Calculations on the S-vacancy pair (S_O–V_O) in beta-gallium sesquioxide (charge +1, spin 1/2, on the O site with 3 Ga at a mean 1.91 Å and the O site with 3 Ga at a mean 1.91 Å, about C1 symmetry, nucleus: Ga with 3 O at 1.85 to 1.89 Å, with the most spin) with hybrid DFT (HSE06) (remark: this charge is never the stable one; the isotropic part lacks core polarization) yield a ⁶⁹Ga isotropic hyperfine coupling of 2130 MHz and a ⁶⁹Ga anisotropic hyperfine parameter b (A∥ = a + 2b) of 63.4 MHz. With r2SCAN on HSE06 geometries, we obtain for the C-Ga pair (C_O–Ga_Hf) in HfZrO4 (hafnium zirconate) in Pc, no. 7 (polar orthorhombic phase, Hf and Zr in alternate (001) planes, charge 0, spin 1/2, on the O site with 2 Hf and 1 Zr at a mean 2.11 Å, about C1 symmetry, nucleus: Ga with 3 O at 1.83 to 1.97 Å and 1 C at 1.90 Å, part of the defect, 1.9 Å from the atom with the most spin) (remark: this charge is never the stable one; the isotropic part lacks core polarization; in a test radical the isotropic part was over 25% off the all-electron value) a ⁶⁹Ga isotropic hyperfine coupling of -240 MHz and a ⁶⁹Ga anisotropic hyperfine parameter b (A∥ = a + 2b) of 7.83 MHz. Calculations on the Mn-S pair (Mn_Ga–S_N) in wurtzite gallium mononitride in P63mc, no. 186 (charge +1, spin 2, about Cs symmetry, nucleus: Ga with 4 N at 1.94 to 1.98 Å, 3.13 Å from the atom with the most spin, mean of 2 alike) with hybrid DFT (HSE06) (remark: the isotropic part lacks core polarization) yield a ⁶⁹Ga isotropic hyperfine coupling of 10.7 MHz and a ⁶⁹Ga anisotropic hyperfine parameter b (A∥ = a + 2b) of 0.62 MHz. With hybrid DFT (HSE06), we obtain for Ga on As's site next to Ga on As's site in zinc-blende GaAs in F-43m (charge +1, spin 1/2, about Cs symmetry, nucleus: Ga with 2 As at 2.42 Å and 2 Ga at 2.43 to 2.63 Å, 2.63 Å from the atom with the most spin) (remark: the ground state is unsure; the isotropic part lacks core polarization) a ⁶⁹Ga isotropic hyperfine coupling of -49.5 MHz and a ⁶⁹Ga anisotropic hyperfine parameter b (A∥ = a + 2b) of -2.33 MHz. With PBEsol on HSE06 geometries, we obtain for an Ir substitutional on Ga in InGaZnO4 (indium gallium zinc oxide) in P2/m, no. 10 (Ga and Zn ordered in rows, charge 0, spin 1, about Cs symmetry, nucleus: Ga with 5 O at 1.91 to 2.04 Å, 3.12 Å from the atom with the most spin) (remark: the isotropic part lacks core polarization) a ⁶⁹Ga isotropic hyperfine coupling of -19.9 MHz and a ⁶⁹Ga anisotropic hyperfine parameter b (A∥ = a + 2b) of 0.34 MHz. Calculations on Ga on Al's site next to Y on Al's site in wurtzite AlN in P63mc (charge +1, spin 1/2, about C1 symmetry, nucleus: Ga with 4 N at 1.90 to 1.97 Å, part of the defect, 1.97 Å from the atom with the most spin) with DD-PBE0 on HSE06 geometries (remark: the isotropic part lacks core polarization) yield a ⁶⁹Ga isotropic hyperfine coupling of -94.2 MHz and a ⁶⁹Ga anisotropic hyperfine parameter b (A∥ = a + 2b) of 2.73 MHz.